1. a-SiO2 with 4.1 F/nm², ligand transfer F* + AlCl3 → Cl* + AlFCl2, which hands Cl to a top Si atom (originally bonded to 3 O and 1 F), 1.45 nm² cell: r²SCAN+rVV10 (remark: this method missed its lab check on barriers; a higher saddle may lie on the way; one patch of a glass that a learned potential made; the surface is metastable, as it has a lower form) activation energy from the adsorbed state 1.06 eV, E_TS relative to the separated reactants 0.17 eV, reverse reaction barrier with the products still adsorbed 0.81 eV, effective barrier including desorption, defined as the largest rise from any state to a later state 1.23 eV
2. clean Ge(001)-2×1, reaction SiH2I2(g) → SiH2I* + I* (dissociative adsorption; the two halves go to facing atoms of two dimer rows) at whichever two nearby dimer atoms give the lowest path (bare Ge and bare Ge), 2.56 nm² cell: r²SCAN+rVV10 (remark: this method missed its lab check on barriers; no saddle was found; the barrier from the intact adsorbed state is unknown) reaction barrier referenced to the starting point of the path 0.00 eV